compound & symmetry & case & theory & remark & relative energy E$_{rel}$ (reference: R3m structure) [meV atom⁻¹] \\
\hline
zinc sulfide & P6$_{3}$/mmc, No. 194 & - & revTPSS & doubtful: it includes the strain energy of another functional's geometry & 236.5 \\
2H-silicon carbide & - & started as wurtzite & PBEsol & - & 3.01 \\
ordered Cd$_{0.5}$Zn$_{0.5}$S & P$\bar{4}$m2, No. 115 & - & LDA+U & - & -14.79 \\
KNbO3 & Amm2 & started as Amm2 & PBE & - & 0.07 \\
InSe & P63/mmc & - & LDA & doubtful: it includes the strain energy of another functional's geometry & 53.27 \\